formula; space group; method; remark; result
tetragonal FePdBr4; No. 82; r²SCAN+U+rVV10 shifted to the HSE06 gap; -; "computed onset above band gap 0.12 eV; onset of direct absorption at 10 per μm 2.55 eV; direct absorption at 589 nm 0.00 per μm; efficiency of an ideal solar cell 0.5 μm thick by direct absorption 13.0 %"
Mg4Au5In; P4/mmm; r2SCAN; -; "plasma frequency 7.41 eV; rms Fermi velocity 11.6 ×10⁵ m/s; resistivity times mean free path 10.9 ×10⁻¹⁶ Ω m²; lowest plasma frequency 6.79 eV; highest plasma frequency 7.69 eV; resistivity times mean free path along best axis 10.2 ×10⁻¹⁶ Ω m²"
rhombohedral Na2TlPuBr6; No. 146; r²SCAN+rVV10; -; site moments (Pu) 4.81 μB
triclinic Sr2La2MgRuO8; No. 2; r2SCAN; -; "elastic constant (C44) 55.9 GPa; elastic constant (C55) 76.7 GPa; elastic constant (C66) 77.5 GPa; elastic constant (C14) 0.2 GPa; elastic constant (C15) 8.4 GPa; elastic constant (C16) -2.1 GPa"
monoclinic Pb2PtCl6; No. 14; r²SCAN+rVV10; -; "mean Bader basin volume (Pb) 22.9 Å³; mean Bader basin volume (Pt) 19.5 Å³; mean Bader basin volume (Cl) 27.0 Å³"
rhombohedral Zr3Pt4; No. 148; r2SCAN; metallic, and in good metals electrons carry most of the heat; "bulk over shear modulus 4.91; longitudinal sound speed 4.17 km/s; transverse sound speed 1.67 km/s; mean sound speed 1.89 km/s; Debye temperature 214 K; minimum lattice thermal conductivity 0.60 W/(m K)"
cubic ZrFeRuSn; No. 216; r2SCAN; -; net moment 0.00 μB/atom
Sr4CaFe2O6S2; P-4m2; r2SCAN; -; "mean Bader charge (Sr) 1.58 e; mean Bader charge (Ca) 1.47 e; mean Bader charge (Fe) 1.71 e; mean Bader charge (O) -1.36 e; mean Bader charge (S) -1.51 e"
monoclinic C12H10Br2CdN4S2; No. 15; r²SCAN+rVV10; -; volume 12.2 Å³/atom
Sr2MgPd4Si3; P-4m2; r2SCAN; -; energy of formation -0.73 eV/atom
tetragonal Y3Te4; No. 139; r²SCAN+rVV10; -; states at Fermi level with spin-orbit coupling 0.29 per eV per atom
rhombohedral FrPd2O3; No. 166; r2SCAN; -; "energy above hull 0.0 meV/atom; density 6.93 g/cm³; formation energy with spin-orbit coupling -0.850 eV/atom"
triclinic Li2SrPuCl8; No. 2; r²SCAN+U; -; "mean Bader basin volume (Li) 4.1 Å³; mean Bader basin volume (Sr) 19.3 Å³; mean Bader basin volume (Pu) 18.1 Å³; mean Bader basin volume (Cl) 35.3 Å³"
Pt3In; P63/mmc; r2SCAN; -; "field gradient Vzz (In) -0.39 ×10²¹ V/m²; field gradient's asymmetry (In) 0.00; quadrupole coupling size (In) 7.32 MHz; highest NQR line (In) 1.22 MHz"
monoclinic Li5GaGe2O8; No. 4; r2SCAN; -; "hole mass (at 4° from the normal to the ab plane) 10 m_e; hole mass (along b) 11 m_e; hole mass (at 4° from a) 15 m_e"
orthorhombic ScAg6Zn5; No. 65; r2SCAN; -; energy of formation -0.07 eV/atom